Compound; Space group; Functional; Remark; Result; experiment
TiCoNiSi6; P3m1; PET-OMat-S (machine-learned potential); -; "shear modulus (Hill average) 63.94 GPa; Young's modulus (Hill average) 165.8 GPa; elastic constant C11 211.3 GPa; elastic constant C12 117.6 GPa; elastic constant C13 79.07 GPa; elastic constant C33 246.2 GPa"; -
orthorhombic Ga4PSb3; Pmm2; r2SCAN meta-GGA; -; "shear modulus (Hill average) 38.76 GPa; Young's modulus (Hill average) 95.62 GPa; Poisson's ratio (Hill average) 0.233; Vickers hardness (empirical estimate) 5.853 GPa; longitudinal speed of sound in a polycrystal 4.588 km/s"; -
Ti3Nb3Al2C4; P-3m1; SevenNet-l3i5 (machine-learned potential); -; "shear modulus (Hill average) 87.44 GPa; Young's modulus (Hill average) 225.2 GPa; elastic constant C11 309.2 GPa; elastic constant C12 118.1 GPa; elastic constant C13 113.4 GPa; elastic constant C33 285.1 GPa"; -
hexagonal Li6CuZn; P-6m2; PET-OMAD-S (machine-learned potential); -; "shear modulus (Hill average) 10.93 GPa; Young's modulus (Hill average) 28.48 GPa; elastic constant C11 38.23 GPa; elastic constant C12 19.51 GPa; elastic constant C13 11.71 GPa; elastic constant C33 54.66 GPa"; -
tetragonal TiIrCoAl; P4mm; SevenNet-0 (machine-learned potential); -; "shear modulus (Hill average) 51.35 GPa; Young's modulus (Hill average) 142.6 GPa; elastic constant C11 251.2 GPa; elastic constant C12 195.9 GPa; elastic constant C13 193.2 GPa; elastic constant C33 247.0 GPa"; -
zincblende cadmium(II) telluride; F-43m; PBE+D3(BJ); -; "shear modulus (Hill average) 12.48 GPa; Young's modulus (Hill average) 33.92 GPa; elastic constant C11 49.97 GPa; elastic constant C12 35.36 GPa; elastic constant C44 17.86 GPa"; shear modulus 14.2 GPa, Young's modulus 38.4 GPa, C11 53.3 GPa (single crystal, 293 K, ultrasonic), C12 36.81 GPa (zincblende, 298 K), C44 19.6 GPa (zincblende, 77 K)
tetragonal Hg2ZnS3; I-4m2; Stillinger-Weber (force field); -; "shear modulus (Hill average) 21.68 GPa; Young's modulus (Hill average) 59.30 GPa; elastic constant C11 118.3 GPa; elastic constant C12 49.88 GPa; elastic constant C13 59.78 GPa; elastic constant C33 96.82 GPa"; -
Ga4As3F3; C2; PET-MAD-S 1.6 (machine-learned potential); -; "shear modulus (Hill average) 25.03 GPa; Young's modulus (Hill average) 63.69 GPa; Poisson's ratio (Hill average) 0.272; longitudinal speed of sound in a polycrystal 4.013 km/s; transverse speed of sound in a polycrystal 2.244 km/s; elastic Debye temperature 280.1 K"; -
tetragonal NaTaSO2; P4/mmm; DFT-LDA; -; "shear modulus (Hill average) 90.53 GPa; Young's modulus (Hill average) 228.8 GPa; elastic constant C11 460.5 GPa; elastic constant C12 71.70 GPa; elastic constant C13 40.04 GPa"; -
trigonal MnPt2Co; P3m1; PET-OMat-S (machine-learned potential); not the ground state; "shear modulus (Hill average) 44.65 GPa; Young's modulus (Hill average) 123.1 GPa; elastic constant C11 250.5 GPa; elastic constant C12 155.1 GPa; elastic constant C13 113.2 GPa; elastic constant C33 260.6 GPa"; -
tetragonal Pb3ZrTi2O9; P4mm; MACE-MPA-0 (machine-learned potential); -; "shear modulus (Hill average) 23.32 GPa; Young's modulus (Hill average) 62.28 GPa; elastic constant C11 165.0 GPa; elastic constant C12 79.73 GPa; elastic constant C13 49.97 GPa; elastic constant C33 44.99 GPa"; -
PbNi3S4; Pmmm; PET-OMat-S (machine-learned potential); -; "shear modulus (Hill average) 12.58 GPa; Young's modulus (Hill average) 35.52 GPa"; -